We ran r2SCAN+rVV10 on Hf(NMe2)4 adsorbed on bare InP(110) (coverage 0.68 per nm², intact) and found that its shortest Hf_ads–P_surf bond distance is 2.84 angstrom, its shortest N_ads–In_surf bond distance is 2.29 angstrom, its largest change in d(Hf–N) from the free to the adsorbed molecule is 0.160 angstrom and its largest change in d(C–N) from the free to the adsorbed molecule is 0.028 angstrom.